Calculated properties

We ran r2SCAN meta-GGA on the (10-11) surface of PuGa3 (P63/mmc) and found that its surface energy is 1.12 J/m2.

We ran r2SCAN meta-GGA on the (0001) surface of Ti2NbC2 (R-3m) and found that its surface energy is 1.71 J/m2.

When a (11$\bar{1}$) slab of monoclinic B$_4$C (boron carbide) (Cm) is calculated with r2SCAN+rVV10 (remark: may be polar), the surface energy is 3.76 J/m2.

We ran r2SCAN meta-GGA on the (100) surface of Cr4Al (I4/m) and found that its surface energy is 2.46 J/m2.